## *CH3CH2I → *CH2CH2I + *H on Ru(0001) predosed with iodine to 4.9 atoms nm⁻², slab cell with a surface area of 1.02 nm²
harmonic transition-state theory on RPBE//rev-vdW-DF2 results
remark: the reactant is unbound in this method, so this means little
log10 of the rate constant of the forward reaction in s⁻¹ at 200 °C: -3.4
log10 of the rate constant of the forward reaction in s⁻¹ at 300 °C: -0.7
log10 of the rate constant of the forward reaction in s⁻¹ at 400 °C: 1.3

## elementary step *N2H4 → 2 *NH2 on Rh(211) in the presence of 9.4 preadsorbed NH species per nm², slab cell with a surface area of 1.07 nm²
harmonic transition-state theory on rev-vdW-DF2 results
remark: this method missed its lab check on clean surfaces' barriers; the barrier may be too high, as the path starts above the reactants' lowest state; the layer rearranges into a higher form than its reference, and a lower one may exist
log10 of the rate constant of the forward reaction in s⁻¹ at 200 °C: 4.2
log10 of the rate constant of the forward reaction in s⁻¹ at 300 °C: 5.7
log10 of the rate constant of the forward reaction in s⁻¹ at 400 °C: 6.7
log10 of the reverse rate constant in s⁻¹ at 300 °C, per site at unit coverages: -6.1